Computed values

Crystal  Space group  Method  Result
Nb3VO4  Pm-3n  r2SCAN  net magnetization 0.18 μ_B/atom
LiCaCuZrF8  I-4  HSE06  formation energy per atom -3.37 eV/atom